Calculated properties

Crystal & Symmetry & System & Method & Remark & Result \\
\hline
hexagonal B2Ga & P6/mmm & - & PBEsol & - & lowest optical-branch frequency at the BZ center (negative for an imaginary mode) 111.3 cm⁻¹ \\
Al8P7As & P3m1 & - & PBEsol & - & directionally averaged long-wavelength refractive index 2.920 \\
Te2O2SeS & Pm & - & r2SCAN & doubtful: it includes the strain energy of another functional's geometry & enthalpy of mixing ΔH_mix from the P21/m end members TeOSe and TeOS 2.641 meV/atom \\
Sr2CoAuO & P4/mmm & - & PBEsol & - & elastic tensor component C13 41.96 GPa; elastic tensor component C33 219.0 GPa; elastic tensor component C44 31.56 GPa; highest spin moment of any atom 0.934 Bohr magnetons; Poisson's ratio (Voigt–Reuss–Hill average) 0.276; polycrystalline longitudinal elastic wave velocity vl 4.013 km/s \\
hexagonal C2N3Nb4V & P-6m2 & - & AM05 & - & density of states N(E) averaged over approximately EF ± 0.2 eV 0.488 states/eV per atom \\
monoclinic Co3FeMn2Si6 & C2/m & - & r2SCAN & - & average volume per atom 10.3 Å^3/atom \\
monoclinic AlAs4B2Ga & Cm & lattice parameters set to GaAlB2P4 values & SCAN & - & calculated lowest direct bandgap 0.895 eV \\
SrV2PdO8 & P-3 & - & r2SCAN & - & hole conductivity effective mass (directional harmonic mean) 3.023 m₀ \\